DFT results

According to PBEsol, ordered Sc0.5In0.5N (No. 12) ((001) biaxial strain, ε = -2%) (remark: doubtful) has an E_strain of 12.95 meV atom⁻¹.
At the PBEsol level, ordered Sn0.3125Ge0.3125Si0.375 (No. 8) ((001) biaxial strain, ε = +1.5%) shows an E_strain of 3.817 meV atom⁻¹ and a mean biaxial stress (tension positive) of 1.592 GPa.
At the WC level, ScAlO3 (R-3) shows a conduction-band effective mass of 2.70 m_e.
At the PBEsol level, Sc3Zn2CdGa3O12 (No. 8) shows a V/N of 12 Å3/atom.
At the vdW-DF2 level, ordered In0.2Al0.8Sb (No. 160) shows a hole effective mass (harmonic mean over directions) of 0.153 m_e.
According to HSE06, ordered SnS0.4Se0.6 (No. 166) (uniaxially strained by -1% along [100]) (remark: doubtful: the step to a band edge, which was taken from another method's bands, may not hold here) has a calculated energy band gap of 0.0 eV.
At the rVV10 level, GeBi2Te4 (No. 166) (at a pressure of 8 GPa) shows a lattice parameter a of 4.229 angstrom, a lattice parameter c of 39.72 angstrom, a crystal density of 8.108 g cm⁻³, a mean nearest-neighbour distance of 2.984 angstrom, a distance from germanium to the closest atom in its first coordination shell of 2.925 angstrom and a longest Ge–X distance (X = first-shell neighbor) of 2.925 angstrom. When GeBi2Te4 (trigonal, R-3m) at ambient pressure is measured, a = 4.322 Å and the density is 7.512 g/cm³ (X-ray density).
According to r2SCAN, In2NAs (P3m1) (+0.5% biaxial strain in the (0001) plane) has a mean density of states in a window of roughly ±0.2 eV centred on EF of 0.163 states/eV per atom.
According to PBE0@PBE, Sr2AlTaO6 (P4/mmm) has a calculated smallest direct gap of 4.218 eV.
At the PBEsol level, ordered Hf0.25Zr0.5Ti0.25O2 (No. 21) (uniaxially strained by -1.6% along [001]) shows a wavenumber of the lowest-lying optical phonon at the Brillouin zone centre (negative if imaginary) of 86.76 cm⁻¹.
At the PBE level, GeSi2N4 (No. 160) ([1-100] axis strained by +2.4%, remaining dimensions unchanged) shows a hole effective mass (harmonic mean over directions) of 0.849 m_e and a σ (uniaxial, tension positive) of 13.27 GPa.
According to PBE, YNi2Ge (No. 62) has a lattice parameter a of 7.140 angstrom, a lattice constant b of 6.504 angstrom and a lattice parameter c of 5.496 angstrom.
According to PBE, MnHgS2 (P-4m2) (remark: not the ground state) has a stiffness matrix element C44 of 22.61 GPa and a maximum spin magnetic moment on a single atom of 4.115 Bohr magnetons.
According to r2SCAN, CoNi3Si8 (No. 47) has a longest Ni–X distance (X = first-shell neighbor) of 2.336 angstrom.
At the LDA level, Sn4Si4C5Ge3 (P3m1) (-2.4% biaxial strain in the (0001) plane) shows a mean density of states in a window of roughly ±0.4 eV centred on EF of 0.168 states/eV per atom.
According to PBE+D3(BJ), LaZrBr2 (No. 160) ((0001) biaxial strain, ε = -1%) has a strain perpendicular to the (0001) plane of 0.554 %.